formula, case, method, remark, vertical CTL from q = +2 to q = +1 with respect to the Si₀.₇₅Ge₀.₂₅ VBM [eV], E_relax after vertical transition (+2 → +1) [eV], vertical CTL from q = +1 to q = +2 with respect to the Si₀.₇₅Ge₀.₂₅ VBM [eV], E_relax after vertical transition (+1 → +2) [eV], mass-weighted displacement ΔQ between charge states +2 and +1 [amu^½ Å]
S on Si's site near the interface of pseudomorphic Si0.75Ge0.25 on Si(001), "2.1 Å from interface 1 into the Si, bonded to 4 Si atoms", hybrid DFT (HSE06), one site in one model; this method missed its lab check; includes rebonding, 0.31, 0.09, -0.02, 0.24, 2.8